{"compound": "Pd3Se4", "space_group": "R-3m", "method": "vdW-DF-cx", "net magnetic moment [μB/atom]": 0.0}
{"compound": "Ag2InAlO4", "space_group": "P-3m1", "method": "r2SCANh", "volume [Å³/atom]": 13}
{"compound": "Sn15SiH64", "space_group": "P1", "method": "rev-vdW-DF2", "volume [Å³/atom]": 16}
{"compound": "Sc4NiCd", "space_group": "F-43m", "method": "r²SCAN", "formation energy [eV/atom]": -0.3}